compound; case; method; result
second intermediate in the aqueous oxidation of the Si-As bond of Si(OH)3-AsH2 (a cluster model of arsenic-doped silicon) by peracetic acid; "3 further explicit waters, etchant at 1 mol/L, multistep oxidation; at this point: adduct after the oxidant has split"; ωB97M-V/SMD//B3LYP-D4; "WBI of the Si–As bond to the leaving group 0.54; intrinsic atomic orbital partial charge on the central silicon atom 1.72 e; IAO atomic charge on the departing As atom 0.80 e"
first transition state in the aqueous cleavage of the Si-As bond of Si(OH)3-AsH2 (a cluster model of arsenic-doped silicon) by HF; "3 further explicit waters, etchant at 1 mol/L, associative path; at this point: Si-F forms"; ωB97M-V/SMD//B3LYP-D4; "WBI of the Si–As bond to the leaving group 0.88; intrinsic atomic orbital partial charge on the central silicon atom 1.62 e; IAO atomic charge on the departing As atom -0.13 e; Wiberg index for the partially formed Si-F bond 0.19"